Computed values

SrB₂MnO₆ (space group R3̄, #148); r²SCAN; a: 4.792 Å; c-axis length: 16.35 Å
Ti₂Mo₂CN (space group Imm2, #44); r²SCAN; a: 4.179 Å; lattice parameter b: 4.271 Å; c-axis length: 8.502 Å; D_calc: 6.864 g/cc; mean NN distance: 2.035 Å; shortest interatomic contact: 2.006 Å
half-Heusler HfRhAs (space group F-43m); r²SCAN; a: 6.045 Å; D_calc: 10.72 g/cc; mean NN distance: 2.617 Å; shortest interatomic contact: 2.617 Å
ordered Sr₀.₂₅Ca₀.₇₅O (space group Pm3̄m, #221), Sr-site K, 1 in 4; r²SCAN; a: 4.901 Å; average bond length at the dopant site (6 nearest neighbors): 2.515 Å; relative variation of the volume per atom: 0.004 %
Ti2Nb4N3 (space group Cm), Sb substituting for Nb (site 3 of 3), 1 in 12; r²SCAN; a: 5.319 Å; lattice parameter b: 9.141 Å; c-axis length: 4.894 Å; average bond length at the dopant site (3 nearest neighbors): 2.472 Å; relative variation of the volume per atom: 1.480 %
copper germanium selenide (space group Cm, #8), Ge-site Mn, 1 in 5; GGA-PBEsol; a: 6.771 Å; lattice parameter b: 11.63 Å; c-axis length: 3.919 Å; average bond length at the dopant site (4 nearest neighbors): 2.412 Å; relative variation of the volume per atom: -0.824 %
Rb₂CdNiF₆ (space group Fm3̄m, #225); GGA-PBEsol (remark: not the ground state); a: 8.441 Å
SnZnS₂ (space group Cm, #8); HSE06+D3; a: 10.75 Å; lattice parameter b: 3.801 Å; c-axis length: 4.753 Å; D_calc: 4.491 g/cc; mean NN distance: 2.400 Å; angle β between the conventional lattice vectors a and c: 109.1 degrees
Nb₃Si₂ (space group P4/mbm, #127), Nb-site Ni (6-fold site), 1 in 18; r²SCAN; a: 6.741 Å; c-axis length: 3.453 Å; average bond length at the dopant site (6 nearest neighbors): 2.491 Å; relative variation of the volume per atom: -1.018 %
Be₂BO₃F (space group R3̄c, #167), O-site Se, 1 in 18; HSE06; a: 4.457 Å; c-axis length: 25.02 Å; mean dopant–nearest-neighbour distance: 1.915 Å; relative variation of the volume per atom: 1.343 %
copper germanium sulfide (space group Imm2, #44), S-site Sb (next to 3 Cu and 1 Ge), 1 in 15; r²SCAN; a: 3.776 Å; lattice parameter b: 11.24 Å; c-axis length: 5.322 Å; average bond length at the dopant site (4 nearest neighbors): 2.506 Å; relative variation of the volume per atom: 2.852 %
ordered YIn₁.₅Al₁.₅N₄ (space group P4̄, #81); HSE06; a: 4.832 Å; c-axis length: 9.553 Å
Zn5SSe2Te2 (space group I-4m2), Al substituting for Zn (next to 4 Te), 1 in 15; r²SCAN; a: 4.125 Å; c-axis length: 28.96 Å; average bond length at the dopant site (4 nearest neighbors): 2.630 Å; relative variation of the volume per atom: 1.544 %
TaWReS₆, S-site As (next to 1 Re and 2 W) in a sheet, 1 in 30; r²SCAN; a: 3.221 Å; lattice parameter b: 16.65 Å; geometric thickness (center to center of the outermost atoms): 3.341 Å; average bond length at the dopant site (3 nearest neighbors): 2.546 Å; relative change in area per atom: 0.718 %
Hf6FeIn2 (space group P-62m), Pb substituting for In, 1 in 6; r²SCAN; a: 7.994 Å; c-axis length: 3.369 Å; average bond length at the dopant site (11 nearest neighbors): 3.126 Å; relative variation of the volume per atom: 0.342 %
AgCuCdSiS4 (space group I-4), Tl substituting for Cd, 1 in 4; r²SCAN; a: 5.644 Å; c-axis length: 10.48 Å; average bond length at the dopant site (4 nearest neighbors): 2.758 Å; relative variation of the volume per atom: 1.522 %